{"formula": "V5P3", "sg": "P63/mcm", "case": "Sb substituting for P, 1 in 12", "xc": "GGA-PBEsol", "substitution energy E_sub [eV]": 3.47}
{"formula": "Al4Zr2C5", "sg": "R-3m", "case": "Na substituting for Zr, 1 in 6", "xc": "r2SCAN meta-GGA", "substitution energy E_sub [eV]": 6.41}
{"formula": "orthorhombic PtZn3", "sg": "Pmmn, no. 59", "case": "Au_Pt defect, 1 in 8", "xc": "r2SCAN meta-GGA", "substitution energy E_sub [eV]": 1.03}
{"formula": "trigonal molybdenum hemicarbide", "sg": "P-31m, no. 162", "case": "Hf_Mo defect, 1 in 18", "xc": "r2SCAN-L", "remark": "doubtful: it includes the strain energy of another functional's geometry", "substitution energy E_sub [eV]": -1.38}
{"formula": "orthorhombic GaSi2Ta5", "sg": "Fmmm, no. 69", "case": "Cd_Ga defect, 1 in 4", "xc": "N12", "remark": "doubtful: it includes the strain energy of another functional's geometry", "substitution energy E_sub [eV]": 2.35}
{"formula": "cubic CoV7", "sg": "Im-3m, no. 229", "case": "Ti_V defect (next to 8 V), 1 in 28", "xc": "r2SCAN meta-GGA", "substitution energy E_sub [eV]": 0.55}
{"formula": "hexagonal AgBaPd", "sg": "P-6m2, no. 187", "case": "Pt_Ag defect, 1 in 12", "xc": "BEEF-vdW", "remark": "doubtful: it includes the strain energy of another functional's geometry", "substitution energy E_sub [eV]": -0.65}
{"formula": "hexagonal scandium monosulphide", "sg": "P63/mmc, no. 194", "case": "Y_Sc defect, 1 in 18", "xc": "PET-OMat-S (machine-learned potential)", "substitution energy E_sub [eV]": 0.03}
{"formula": "tetragonal B2GaRh5Sc2", "sg": "P4/mbm, no. 127", "case": "Al_B defect, 1 in 8", "xc": "optB86b-vdW", "remark": "doubtful: it includes the strain energy of another functional's geometry", "substitution energy E_sub [eV]": 0.83}
{"formula": "AlB2-type yttrium diboride", "case": "Gd_Y defect, 1 in 18", "xc": "MS1", "remark": "doubtful: it includes the strain energy of another functional's geometry", "substitution energy E_sub [eV]": 0.35}
{"formula": "trigonal Ag5Au4InSn2", "sg": "P3m1, no. 156", "case": "Ga_Sn defect (site 1 of 2), 1 in 8", "xc": "r2SCAN meta-GGA", "substitution energy E_sub [eV]": -0.51}
{"formula": "beta-niobium hemicarbide", "sg": "P-31m, no. 162", "case": "N_C defect (site 2 of 2), 1 in 9", "xc": "rVV10", "remark": "doubtful: it includes the strain energy of another functional's geometry", "substitution energy E_sub [eV]": -1.47}
{"formula": "rhombohedral LaAlO3", "case": "Bi incorporated on the Al sublattice, 1 in 8", "xc": "r2SCAN+rVV10", "substitution energy E_sub [eV]": 9.48}
{"formula": "KNaCdSnS4", "sg": "I-4", "case": "Ga substituting for Cd, 1 in 4", "xc": "DFT-LDA", "remark": "doubtful: it includes the strain energy of another functional's geometry", "substitution energy E_sub [eV]": 0.79}
{"formula": "Sc3GeS2", "sg": "P-3m1", "case": "Co substituting for Ge, 1 in 4", "xc": "GGA-PBEsol", "substitution energy E_sub [eV]": 1.83}
{"formula": "tetragonal Mo5Ti2V", "sg": "I4/mmm, no. 139", "case": "Ta_V defect, 1 in 4", "xc": "HSE06 hybrid DFT", "substitution energy E_sub [eV]": -0.23}
{"formula": "trigonal niobium digermanide", "sg": "P3212, no. 153", "case": "Mg_Ge defect, 1 in 18", "xc": "MACE-MPA-0 (machine-learned potential)", "substitution energy E_sub [eV]": 0.49}
{"formula": "cubic Cl6Rb2Se", "sg": "Fm-3m, no. 225", "case": "S_Se defect, 1 in 4", "xc": "PET-OMat-S (machine-learned potential)", "substitution energy E_sub [eV]": 1.22}
{"formula": "BaAuZn2Ga", "sg": "I4mm", "case": "Ca substituting for Ba, 1 in 5", "xc": "GGA-PBEsol", "substitution energy E_sub [eV]": 0.11}
{"formula": "trigonal MgO3Zn2", "sg": "P3m1, no. 156", "case": "Ag_Zn defect (site 4 of 4), 1 in 16", "xc": "rev-vdW-DF2", "remark": "doubtful: it includes the strain energy of another functional's geometry", "substitution energy E_sub [eV]": 3.90}
{"formula": "tetragonal AuNi5Te8", "sg": "I-4m2, no. 119", "case": "Zn_Ni defect (4-fold site), 1 in 10", "xc": "r2SCAN meta-GGA", "substitution energy E_sub [eV]": -0.18}
{"formula": "monoclinic HfPtSe8Zr2", "sg": "P2/m, no. 10", "case": "Te_Se defect (next to 2 Pt and 1 Zr), 1 in 16", "xc": "r2SCAN+D3(BJ)", "substitution energy E_sub [eV]": 0.35}
{"formula": "rhombohedral Ga4IrRu2Sr", "sg": "R-3m, no. 166", "case": "Mn_Ir defect, 1 in 4", "xc": "GGA-PBEsol", "remark": "doubtful", "substitution energy E_sub [eV]": 0.64}
{"formula": "Ca5Sb3", "sg": "P63/mcm", "case": "Bi substituting for Sb, 1 in 12", "xc": "MS-PBEl", "remark": "doubtful: it includes the strain energy of another functional's geometry", "substitution energy E_sub [eV]": 0.35}